crystal; case; method; DOS near E_F (about ±0.2 eV) [states/eV per atom]
PtAl₂; (110)-cut slab, ca. 8 Å thick, outermost aluminum exchanged for gallium; DFT-PBEsol; 0.428